Simulation summary

Calculations on Tl2SnSeTe (P21/m) (on the lattice of K2SnSeTe) with HSE (remark: doubtful) yield an optical absorption threshold at 10 per micron of 1.448 eV and a reflectance at 589 nm of 36.11 %.